In5Ga2AsSb6 (space group R3m); HSE06; mean atomic volume: 32.4 Å3/atom
Sn7Ge3PbSi (space group P3m1), at 3 GPa; r2SCAN+SOC; mean atomic volume: 29.5 Å3/atom
BiGaO3 (space group Cm), at 12 GPa; SevenNet-0+D3(BJ) (machine-learned potential); mean atomic volume: 11.7 Å3/atom
Ca6HfSe7S (space group I4mm); r2SCAN; mean atomic volume: 26.8 Å3/atom